DFT results

Within r2SCAN, rhodium monoboride (RhB) [P6₃/mmc] is found to have an average volume per atom of 10.1 Å^3/atom.
Within r2SCAN, In₄NP₃ [R3m] is found to have an average volume per atom of 23.1 Å^3/atom.
TaTiZn₄ [Pmmm] was studied in PBEsol, where its average volume per atom equals 14.7 Å^3/atom.
BeCdO₂ [I4̄2d] (pressure: 3 GPa) was studied in PBEsol, where its average volume per atom equals 10.2 Å^3/atom.